Calculated properties

HSE06 hybrid DFT gives SrMg2Ag3 in P6/mmm an average DOS within approximately ±0.4 eV of the Fermi level of 0.389 states/eV per atom.
DFT (PBEsol) gives Zr$_2$TiOs$_3$ in P$\bar{3}$m1, trigonal an average DOS within approximately ±0.4 eV of the Fermi level of 0.246 states/eV per atom, an excess enthalpy over a mechanical mixture of Pm$\bar{3}$m TiOs and Pm$\bar{3}$m ZrOs of 51.46 meV atom⁻¹, a shear modulus (VRH average) of 111.8 GPa, a Hill Young's modulus E$_H$ of 289.6 GPa, a maximum phonon frequency at Γ (simulation cell) of 254.9 cm^-1 and a Voigt-Reuss-Hill Poisson ratio ν$_{VRH}$ of 0.296.
r2SCAN+D3(BJ) gives C$_2$H$_3$HgClN in P2$_1$/m, monoclinic an average DOS within approximately ±0.4 eV of the Fermi level of 0.095 states/eV per atom.
DFT (PBEsol) predicts that Zr$_2$AgCu in P4mm, tetragonal has an average DOS within approximately ±0.4 eV of the Fermi level of 0.555 states/eV per atom and a maximum phonon frequency at Γ (simulation cell) of 219.3 cm^-1.
HISS predicts that MgLa₂TlN in P4/mmm has an average DOS within approximately ±0.4 eV of the Fermi level of 0.212 states/eV per atom.
rVV10 gives CrPd2Ni3P3 in Amm2 an average DOS within approximately ±0.4 eV of the Fermi level of 0.498 states/eV per atom, a spin polarization around the Fermi energy of 1.39 %, a maximum local spin moment of 1.894 Bohr magnetons and an excess enthalpy over a mechanical mixture of P$\bar{6}$2m PdNiP and P$\bar{6}$2m CrNiP of -19.62 meV atom⁻¹.
DFT (PBEsol) gives MnNi in Pmma, orthorhombic (on the lattice of MnPt) an average DOS within approximately ±0.4 eV of the Fermi level of 0.848 states/eV per atom, a maximum phonon frequency at Γ (simulation cell) of 177.2 cm^-1 and a maximum local spin moment of 3.589 Bohr magnetons.
optB88-vdW gives Pt$_3$Se$_4$Te$_2$ in C2/m, monoclinic an average DOS within approximately ±0.4 eV of the Fermi level of 0.317 states/eV per atom.
DFT (PBEsol) predicts that LaSnP$_2$ in P4/mmm, tetragonal (remark: doubtful) has an average DOS within approximately ±0.4 eV of the Fermi level of 0.460 states/eV per atom.
r2SCAN meta-GGA predicts that YCoC in P4$_2$/mmc, tetragonal has an average DOS within approximately ±0.4 eV of the Fermi level of 0.465 states/eV per atom, a spin polarization around the Fermi energy of -24.12 % and a maximum local spin moment of 1.168 Bohr magnetons.
HISS predicts that Ta$_2$NbC$_3$ in Amm2, orthorhombic has an average DOS within approximately ±0.4 eV of the Fermi level of 0.512 states/eV per atom.
AM05 gives RuPt$_2$ in C2/m, monoclinic an average DOS within approximately ±0.4 eV of the Fermi level of 1.324 states/eV per atom.